First-principles data

According to PBEsol, C2Hf2NTa (space group P3m1) (remark: without LO-TO splitting) has a highest phonon wavenumber at q = 0 (without LO–TO splitting) of 634 cm^-1.
According to PBEsol, La3IrPd2Sn3 (space group P-62m) (remark: without LO-TO splitting) has a highest phonon wavenumber at q = 0 (without LO–TO splitting) of 173 cm^-1.
At the rVV10 level, MoS6V2 (space group C2/m) (remark: without LO-TO splitting) shows a highest phonon wavenumber at q = 0 (without LO–TO splitting) of 429 cm^-1.
According to SevenNet-0 (machine-learned potential), F6MgZn2 (space group P-31m) (remark: without LO-TO splitting) has a highest phonon wavenumber at q = 0 (without LO–TO splitting) of 450 cm^-1.
At the PET-OMat-S (machine-learned potential) level, AlNbNiRu (space group F-43m) (remark: without LO-TO splitting) shows a highest phonon wavenumber at q = 0 (without LO–TO splitting) of 284 cm^-1.
According to PBEsol, Ru2Si4Zr3 (space group C2/m) (remark: without LO-TO splitting) has a highest phonon wavenumber at q = 0 (without LO–TO splitting) of 450 cm^-1.
According to PBEsol, InPt2Sc3 (space group P4/mmm) (remark: without LO-TO splitting) has a highest phonon wavenumber at q = 0 (without LO–TO splitting) of 279 cm^-1.
According to PBEsol, Co2Ni (space group I4/mmm) (remark: without LO-TO splitting) has a highest phonon wavenumber at q = 0 (without LO–TO splitting) of 266 cm^-1.
According to SevenNet-0 (machine-learned potential), AgCs3F4 (space group Immm) (remark: without LO-TO splitting) has a highest phonon wavenumber at q = 0 (without LO–TO splitting) of 284 cm^-1.
At the PBEsol level, BaIn3Bi2 (space group C2/m) (remark: without LO-TO splitting) shows a highest phonon wavenumber at q = 0 (without LO–TO splitting) of 137 cm^-1.
According to MACE-MPA-0 (machine-learned potential), MnNi9Pt2 (space group P-3m1) (remark: without LO-TO splitting) has a highest phonon wavenumber at q = 0 (without LO–TO splitting) of 263 cm^-1.
According to PBEsol, Mo3Nb2Ta (space group Pmma) (remark: without LO-TO splitting) has a highest phonon wavenumber at q = 0 (without LO–TO splitting) of 269 cm^-1.